| Formula | Symmetry | Functional | Result |
|---|---|---|---|
| CaMoO3 | Pnma | r2SCAN+U, with HSE06's ε∞ | highest vibration at Γ, with the longitudinal shift 782 cm⁻¹; largest principal refractive index 2.64 |
| ZrGd₂O₅ | C2/c, monoclinic | r2SCAN, with HSE06's ε∞ | highest vibration at Γ, with the longitudinal shift 726 cm⁻¹; largest principal refractive index 2.04 |
| LiCa2FeN2 | P42/mnm | r2SCAN, with HSE06's ε∞ | highest vibration at Γ, with the longitudinal shift 775 cm⁻¹ |
| BaNi4O8 | R-3m | r2SCAN+U, with HSE06's ε∞ | highest vibration at Γ, with the longitudinal shift 670 cm⁻¹ |
| Mo₂O₃ | R-3c, rhombohedral | r2SCAN+U, with HSE06's ε∞ | highest vibration at Γ, with the longitudinal shift 655 cm⁻¹ |
| calcite-type FeBO₃ | - | r2SCAN+U, with HSE06's ε∞ | highest vibration at Γ, with the longitudinal shift 1377 cm⁻¹ |
| ZnV3O8 | Iba2 | r2SCAN+U, with HSE06's ε∞ | highest vibration at Γ, with the longitudinal shift 1023 cm⁻¹; largest principal refractive index 2.09 |
| BaCrF5 | P212121 | r2SCAN, with HSE06's ε∞ | highest vibration at Γ, with the longitudinal shift 637 cm⁻¹ |
| CoAs₂O₆ | P-31m, trigonal | r2SCAN+U, with HSE06's ε∞ | highest vibration at Γ, with the longitudinal shift 780 cm⁻¹; polar coupling factor 1/ε∞ − 1/ε0 0.166 |
| MoCu₂O₅ | C2/m, monoclinic | r2SCAN, with HSE06's ε∞ | highest vibration at Γ, with the longitudinal shift 1002 cm⁻¹ |
| Mn3Nb6O11 | P-3m1 | r2SCAN+U, with HSE06's ε∞ | highest vibration at Γ, with the longitudinal shift 689 cm⁻¹; largest principal refractive index 2.70 |
| Pb2V3O9 | Cc | r2SCAN+U, with HSE06's ε∞ | highest vibration at Γ, with the longitudinal shift 969 cm⁻¹; largest principal refractive index 2.24 |
| SnMnTl₂Te₄ | I-42m, tetragonal | r2SCAN, with PBEsol+U's ε∞ | highest vibration at Γ, with the longitudinal shift 200 cm⁻¹ |
| CoV₂O₁₀P₂ | P2₁/c, monoclinic | r2SCAN+U, with HSE06's ε∞ | highest vibration at Γ, with the longitudinal shift 1210 cm⁻¹; static birefringence 0.708 |
| YCrB₂O₆ | R-3, rhombohedral | r2SCAN+U, with HSE06's ε∞ | highest vibration at Γ, with the longitudinal shift 1390 cm⁻¹; polar coupling factor 1/ε∞ − 1/ε0 0.1937 |
| Mo₂MgO₄ | Fd-3m, cubic | r2SCAN+U, with HSE06's ε∞ | highest vibration at Γ, with the longitudinal shift 653 cm⁻¹ |
| alpha-MoMnO₄ | - | r2SCAN+U+rVV10, with HSE06's ε∞ | highest vibration at Γ, with the longitudinal shift 995 cm⁻¹ |
| Sc3VO6 | R-3 | r2SCAN+U, with HSE06's ε∞ | highest vibration at Γ, with the longitudinal shift 757 cm⁻¹; width of negative permittivity between 770 and 1250 cm⁻¹ 0 cm⁻¹ |
| VCa₃O₆ | Cmc2₁, orthorhombic | r2SCAN, with HSE06's ε∞ | highest vibration at Γ, with the longitudinal shift 887 cm⁻¹; static birefringence 1.17 |
| FeGd₃O₆ | Cmc2₁, orthorhombic | r2SCAN, with HSE06's ε∞ | highest vibration at Γ, with the longitudinal shift 670 cm⁻¹ |
| hausmannite (Mn₃O₄) | - | r2SCAN, with HSE06's ε∞ | highest vibration at Γ, with the longitudinal shift 708 cm⁻¹; static birefringence 0.0758 |
| monoclinic FePO₄ | P2₁/c, monoclinic | r2SCAN+U, with HSE06's ε∞ | highest vibration at Γ, with the longitudinal shift 1241 cm⁻¹; polar coupling factor 1/ε∞ − 1/ε0 0.196 |
| BiCoO₅As | P-1, triclinic | r2SCAN+U, with HSE06's ε∞ | highest vibration at Γ, with the longitudinal shift 879 cm⁻¹; polar coupling factor 1/ε∞ − 1/ε0 0.171 |
| VBa₂Si₂O₈ | P4bm, tetragonal | r2SCAN+U, with HSE06's ε∞ | highest vibration at Γ, with the longitudinal shift 1095 cm⁻¹ |